Compound, Symmetry, System, lab value, Functional, Remark, Calculated band gap [eV]
monoclinic BiSb3SeTe5, Cm, -, -, HSE06@PBE, doubtful: the gap is so narrow that the bands may be crossed or inverted, 0.02
tetragonal HfO6SnSr2, P4/mmm, -, -, PBE, -, 2.60
orthorhombic La3O8Re, Cmcm, shear strain of +3.38% between the [010] and [100] directions, -, PBE, -, 1.91
cubic aluminum nitride, F-43m, -, "band gap = 5.34 eV (zinc blende, indirect)", optB86b-vdW, -, 3.34
tetragonal ordered PbZr0.5Hf0.5O3, I4mm, -, -, PBEsol, -, 2.15
wurtzite aluminum antimonide, -, -1.5% equibiaxial strain in (0001), "unstrained AlSb (phase not stated): band gap = 1.6 eV (indirect, approximate absorption edge, optical absorption)", PBE0, -, 2.22
hexagonal tungsten disulfide, P6_3/mmc, +2% equibiaxial strain in (0001), "unstrained WS2 (layer-type, P63/mmc): band gap = 1.35 eV", HSE06, -, 1.26
trigonal AsClCu2, P3m1, "ε_biax = +2% in the (0001) plane, all other strains zero", -, PBEsol, -, 0.00
Mn3GaN, Pm-3m, +0.5% biaxial strain in the (001) plane, -, LDA, -, 0.00
orthorhombic CoF4Fe, Cmmm, -, -, revPBE, doubtful: so small a gap may close between the k-points, 0.05
orthorhombic gallium vanadate, Pmc2_1, -, -, PBEsol, -, 1.36
NaLiNb2O6, R3, -, -, HSE06@PBE, -, 5.98